r²SCAN+rVV10 gives a (111) slab in vacuum with 5 cation layers cleaved from bulk cubic ZrO2 (space group P-43m) (H2O coverage of 4 per 45 Å² on each side) (remark: not checked against measurements; the film left that phase as it relaxed, and what it became depends on the search; some molecules are loosely bound and turn easily; sensitive to the arrangement of H) an unsigned vacuum potential jump ΔV_vac between opposite faces of 0.54 eV.

r²SCAN on r²SCAN+rVV10 geometries gives a freestanding (-111)-oriented monoclinic HfO2 (P21/c) thin film with a thickness of 5 cation layers (H2O coverage of 4 per 44 Å² on each side) (remark: not checked against measurements; some molecules are loosely bound and turn easily; sensitive to the arrangement of H) an unsigned vacuum potential jump ΔV_vac between opposite faces of 0.06 eV.

PBEsol on r²SCAN+rVV10 geometries gives a t-Hf0.5Zr0.5O2 (110) slab in vacuum (P42/nmc, 6 cation layers) (cations ordered in alternating Hf and Zr planes, 2 H2O added to each face of the 26 Å² surface cell, Miller indices for a 3.6 × 3.6 × 5.2 Å cell) (remark: not checked against measurements; it may have no barrier to the lower form; sensitive to the arrangement of H; only metastable) an unsigned vacuum potential jump ΔV_vac between opposite faces of 0.01 eV.